{"compound": "monoclinic Ba2CaO3", "space_group": "C2/c", "method": "DFT-HSE06", "calculated smallest direct gap [eV]": 4.550}